Compound; Symmetry; System; Theory; Remark; Result
NiPt2Ru3; Cm, #8; (010) surface, thickness t = 4.1 Å; HSE06 hybrid DFT; -; calculated energy gap 0.00 eV
AuHf4Pt3; Pm, #6; -; DFT-LDA; -; near-Fermi-level density of states (DOS, window half-width ≈ 0.4 eV) 0.676 states/eV per atom
HNbPo2; R3m, #160; -; rev-vdW-DF2; -; volume 22.6 Å^3/atom
C2Cr3Mo2; C2/m, #12; -; r²SCAN+rVV10; -; near-Fermi-level density of states (DOS, window half-width ≈ 0.4 eV) 0.660 states/eV per atom
LaSeSn; I4/mmm, #139; (100) surface, thickness t = 8.4 Å; DFT (PBEsol); -; work function Φ 4.35 eV
CdPb3S4; Imm2, #44; (100) surface, thickness t = 10.1 Å; optB86b-vdW; -; calculated energy gap 0.80 eV
BaZnO2; Pna21; (100) surface, 9.5 Å film; DFT-LDA; doubtful: it includes the strain energy of another functional's geometry; surface energy σ 0.57 J m-2
B6FeNi5; Amm2, #38; -; r2SCAN meta-GGA; -; "cell parameter a 8.909 angstrom; b 2.914 angstrom; c 7.313 angstrom"
C6Cd2N6Ru; P-31m, #162; As atom occupying a N lattice site (As(N)), substitution level 1/18; vdW-DF3-opt1; doubtful: it includes the strain energy of another functional's geometry; substitutional energy 3.29 eV
Ba2Bi2Mg; Cmc21, #36; (100) surface, thickness t = 5.0 Å; MS-PBEl; doubtful: it includes the strain energy of another functional's geometry; surface energy σ 0.48 J m-2
Co2RhNi2Al5; Amm2; -; MACE-MPA-0 (machine-learned potential); -; enthalpy of formation -0.71 eV/atom
MoSi2-type PdTi2; I4/mmm, #139; Mn atom occupying a Pd lattice site (Mn(Pd)), substitution level 1/9; DFT (PBEsol); -; near-Fermi-level density of states (DOS, window half-width ≈ 0.4 eV) 0.813 states/eV per atom
Ti5WRu4; P4/mmm; neutral W vacancy, 40-atom cell, from the pure elements; HSE06 hybrid DFT; doubtful: it includes the strain energy of another functional's geometry; formation enthalpy 2.14 eV
W4Mo3; R3m; -; DFT (PBEsol); without LO-TO splitting; highest-frequency Γ mode without LO–TO splitting 236 cm^-1
SnSiGe2; R3m; Bi substituting for Sn (site 2 of 2), 1 in 8; PET-OMAD-S (machine-learned potential); -; substitutional energy 0.66 eV
stannite-type Cu2SiTe4Zn; -; Nb atom occupying a Zn lattice site (Nb(Zn)), substitution level 1/4; DFT-LDA; doubtful: it includes the strain energy of another functional's geometry; substitutional energy 1.92 eV